Computed values

Stillinger-Weber (force field) run on CdS₆Zn₅ (R3, no. 146) finished: average volume per atom = 20.6 Å³/atom